Calculated properties

Formula; Space group; Case; Functional; Remark; Result; experiment
HfZr₄O₁₀; R-3m; -; r²SCAN; -; hole conductivity effective mass (directional harmonic mean) 0.716 mₑ; -
Sr₃Sb₄; Fdd2; -; r²SCAN; -; hole conductivity effective mass (directional harmonic mean) 0.776 mₑ; -
KBiSn₂O₆; Amm2; +2% strain applied along the [010] axis; LDA; -; hole conductivity effective mass (directional harmonic mean) 1.614 mₑ; -
ilmenite-type MnTiO₃; -; -1.5% isotropic strain within the (0001) plane; r²SCAN; -; "hole conductivity effective mass (directional harmonic mean) 2.599 mₑ; maximum spin magnetic moment on a single atom 4.416 Bohr magnetons; E(ε) − E(0) 5.978 meV atom⁻¹; direction-averaged in-plane stress σip (positive for tension) -5.786 GPa"; unstrained MnTiO3 (trigonal, R-3): ordered moment = 4.55 μB (for Mn, 4.2 K)
Sc₃AlO₆; Cm; -0.8% strain applied along the [010] axis; PBE; -; "hole conductivity effective mass (directional harmonic mean) 2.507 mₑ; E(ε) − E(0) 0.693 meV atom⁻¹; σ (uniaxial, tension positive) -2.155 GPa"; -
Na₂GeO₃; Cmc2₁; +1.5% isotropic strain within the (001) plane; PBEsol; -; "hole conductivity effective mass (directional harmonic mean) 3.280 mₑ; E(ε) − E(0) 2.194 meV atom⁻¹; direction-averaged in-plane stress σip (positive for tension) 1.697 GPa"; -
Ga₂SeS; P-6m2; +2% strain applied along the [1-100] axis; PBE+D3(BJ); -; "hole conductivity effective mass (directional harmonic mean) 0.269 mₑ; E(ε) − E(0) 2.432 meV atom⁻¹; σ (uniaxial, tension positive) 1.786 GPa"; -
Sr₄GeSeTe₄; R3m; -; PBEsol; -; hole conductivity effective mass (directional harmonic mean) 0.494 mₑ; -
Ba₃HfTi₂O₉; P4mm; -; r²SCAN+rVV10; doubtful; hole conductivity effective mass (directional harmonic mean) 1.275 mₑ; -
InGa2Al2As5; Cm; -2% biaxial strain in the (001) plane; r²SCAN+D3(BJ); -; hole conductivity effective mass (directional harmonic mean) 0.192 mₑ; -
SrSnTi₂O₆; Amm2; -; PBE; doubtful; hole conductivity effective mass (directional harmonic mean) 1.135 mₑ; -
Mg₃SeTe₂; P3m1; -; LDA; -; "hole conductivity effective mass (directional harmonic mean) 0.432 mₑ; Voigt–Reuss–Hill shear modulus 13.11 GPa; isotropic Young's modulus in the Voigt–Reuss–Hill (VRH) scheme 35.62 GPa; elastic stiffness constant C11 63.43 GPa; elastic stiffness constant C12 32.67 GPa"; -
InGaSe₂; R3m; -; r²SCAN+rVV10; -; hole conductivity effective mass (directional harmonic mean) 0.234 mₑ; -
elpasolite Rb₂KInF₆; -; (001)-plane biaxial strain: +3.6%, cell clamped out of plane; PBE; doubtful; hole conductivity effective mass (directional harmonic mean) 2.589 mₑ; -
NbSe₂Br₂; C2/m; (001)-plane biaxial strain: +3.6%, cell clamped out of plane; r²SCAN+D3(BJ)-ATM; doubtful; hole conductivity effective mass (directional harmonic mean) 1.644 mₑ; -
MgZnSe₂; P3m1; -; PBE; -; "hole conductivity effective mass (directional harmonic mean) 0.361 mₑ; Voigt–Reuss–Hill shear modulus 19.98 GPa; isotropic Young's modulus in the Voigt–Reuss–Hill (VRH) scheme 52.87 GPa; elastic stiffness constant C11 78.22 GPa; elastic stiffness constant C12 38.46 GPa"; -